Simulation summary

compound, space group, case, theory, result
Y₃Mn₂Ge₇, No. 65, "silicon substitutional on germanium (site 2 of 4), 7.14% Si", DFT-r2SCAN, "near-Fermi-level density of states (DOS, window half-width ≈ 0.4 eV) 0.543 states/eV per atom"
anti-ThCr2Si2-type La₂BiO₂, -, "lithium substitutional on bismuth, 1 in 5", DFT-PBEsol, "near-Fermi-level density of states (DOS, window half-width ≈ 0.4 eV) 0.179 states/eV per atom"
Hf₂RhAl₃, No. 166, -, HSE03, "near-Fermi-level density of states (DOS, window half-width ≈ 0.4 eV) 0.588 states/eV per atom"
La2ScPt4Ga3, P-4m2, "neutral Sc-on-Pt antisite (site 2 of 3), 30-atom cell", BEEF-vdW, "near-Fermi-level density of states (DOS, window half-width ≈ 0.4 eV) 0.703 states/eV per atom"
HfAu6In, C2/m, "neutral Au vacancy (next to 8 Au, 1 Hf and 3 In), 32-atom cell", DFT-HSE06, "near-Fermi-level density of states (DOS, window half-width ≈ 0.4 eV) 0.214 states/eV per atom"
Y2RuAgC, P4/mmm, "B substituting for C, 1 in 6", HSEsol, "near-Fermi-level density of states (DOS, window half-width ≈ 0.4 eV) 0.397 states/eV per atom"
WRhAl₂, No. 65, -, DFT-HSE06, "near-Fermi-level density of states (DOS, window half-width ≈ 0.4 eV) 0.369 states/eV per atom"
triiron silicide, No. 225, "iridium substitutional on silicon, 1 in 8", r2SCAN-L, "near-Fermi-level density of states (DOS, window half-width ≈ 0.4 eV) 0.802 states/eV per atom; spin polarisation near the Fermi level -24.75 %; net spin magnetization integrated over the cell 49.09 μB; highest spin moment of any atom 2.524 μB"
Mg₃ZrAu₂, No. 26, "neutral magnesium-site vacancy (next to 5 Au and 8 Mg), 24-atom cell", HISS, "near-Fermi-level density of states (DOS, window half-width ≈ 0.4 eV) 0.414 states/eV per atom"
Hf₄ZrTiN₆, No. 143, "neutral hafnium-site vacancy (site 1 of 2), 36-atom cell", vdW-DF2, "near-Fermi-level density of states (DOS, window half-width ≈ 0.4 eV) 0.296 states/eV per atom"
Ta₇NbC₈, No. 10, "boron substitutional on carbon (site 4 of 4), 1 in 16", r2SCAN+SOC, "near-Fermi-level density of states (DOS, window half-width ≈ 0.4 eV) 0.305 states/eV per atom"
BaCoSi₂, No. 59, "yttrium substitutional on barium, 1 in 8", optB88-vdW, "near-Fermi-level density of states (DOS, window half-width ≈ 0.4 eV) 0.533 states/eV per atom"